Simulation summary

compound & symmetry & case & method & remark & formation energy from the elements [eV per atom] \\
\hline
orthorhombic MnPb$_2$O$_4$ & Fmmm, no. 69 & - & DFT-PBE & doubtful: it includes the strain energy of another functional's geometry & -1.31 \\
cubic ordered BaZr$_{0.5}$Ti$_{0.5}$O$_3$ & Fm-3m, no. 225 & relaxed from Fm-3m & DFT-PBEsol & - & -3.31 \\
cubic Hf$_5$SiN$_8$ & F-43m, no. 216 & - & DFT (LDA) & - & -2.04 \\
trigonal ordered Mg$_{0.5}$Hg$_{0.5}$O & P3m1, no. 156 & - & DFT-PBEsol & - & -1.40 \\
orthorhombic ordered ZnS$_{0.25}$Se$_{0.5}$Te$_{0.25}$ & Aem2, no. 39 & - & PET-OMat-S (machine-learned potential) & - & -0.65 \\
tetragonal Ni$_3$Cu$_3$Mn$_2$ & P4mm, no. 99 & - & DFT-PBEsol & - & 0.00 \\
hexagonal SnZnN$_2$ & P-6m2, no. 187 & - & DFT (LDA) & doubtful: it includes the strain energy of another functional's geometry & 0.49 \\
monoclinic ordered SnS$_{1.5}$Se$_{0.5}$ & Cm, no. 8 & Cm ordering, 38% unlike pairs & PET-OMat-S (machine-learned potential) & doubtful: it includes the strain energy of another functional's geometry & -0.35 \\
monoclinic NiPtTi$_2$Si$_4$ & Pm, no. 6 & - & WC & doubtful: it includes the strain energy of another functional's geometry & -0.55 \\
trigonal ordered Cd$_{0.5}$Zn$_{0.5}$S & P3m1, no. 156 & P3m1 ordering, 38% unlike pairs & DFT-PBEsol & doubtful: it includes the strain energy of another functional's geometry & -0.68 \\
Sn5Ge5Si6 & Cm & - & DFT-PBEsol & - & 0.13 \\
tetragonal ordered PbHf$_{0.5}$Ti$_{0.5}$O$_3$ & P4mm, no. 99 & - & SCAN & doubtful: it includes the strain energy of another functional's geometry & -2.69 \\
monoclinic MnNa$_2$O$_3$ & C2/m, no. 12 & - & DFT-PBEsol & not the ground state & -1.76 \\
monoclinic Ni$_2$OTe & P2$_1$/m, no. 11 & - & LAK & doubtful: it includes the strain energy of another functional's geometry & -0.46 \\
orthorhombic NiPtCoMn & Pmmm, no. 47 & - & SevenNet-l3i5 (machine-learned potential) & - & -0.14 \\
tetragonal Ni$_4$PtCo$_2$Fe & P4mm, no. 99 & - & DFT-PBE & - & -0.06 \\
cubic ordered Ba$_{0.5}$Sr$_{0.5}$ZrO$_3$ & Fm-3m, no. 225 & - & SevenNet-0+D3(BJ) (machine-learned potential) & - & -3.33 \\
hexagonal MoTiSi & P-62m, no. 189 & - & RPBE & - & -0.57 \\
rhombohedral GaInO$_3$ & R3c, no. 161 & - & SevenNet-l3i5 (machine-learned potential) & - & -1.67 \\
NiCl$_2$ & - & 2D slab & MACE-MPA-0+D3(BJ) (machine-learned potential) & - & -0.73 \\
rhombohedral ordered Na$_{0.5}$Li$_{0.5}$Ta$_{0.5}$Nb$_{0.5}$O$_3$ & R3, no. 146 & - & MACE-MPA-0 (machine-learned potential) & - & -2.72 \\
orthorhombic Ti$_2$WNbO$_8$ & Immm, no. 71 & - & DFT-PBE & doubtful: it includes the strain energy of another functional's geometry & -2.58 \\
trigonal Ca$_3$SiSe & P3m1, no. 156 & - & BLYP & - & -0.93 \\
tetragonal WSiC$_2$ & I-42d, no. 122 & - & MACE-MPA-0 (machine-learned potential) & - & 0.27 \\
trigonal Cd$_3$S$_2$Se & P3m1, no. 156 & - & DFT-PBEsol & - & -0.59 \\
InI & - & 2D slab & MACE-MPA-0 (machine-learned potential) & - & -0.58 \\
rhombohedral Zr$_4$CaO$_8$ & R-3m, no. 166 & - & DFT-PBE & doubtful: it includes the strain energy of another functional's geometry & -3.05 \\
WTiS2Te2 & P-6m2 & - & rev-vdW-DF2 & - & -0.66 \\
WC-type ZrTe & - & - & revTPSS & - & -1.03 \\
ZrSSe & - & 2D slab & PET-MAD-S 1.6 (machine-learned potential) & - & -1.68 \\
rhombohedral Pb$_2$Pt$_3$TeS & R3m, no. 160 & - & DFT-PBE & - & -0.28 \\
Nb4ZrSe9Te & P3m1 & - & vdW-DF-cx & doubtful: it includes the strain energy of another functional's geometry & -0.91 \\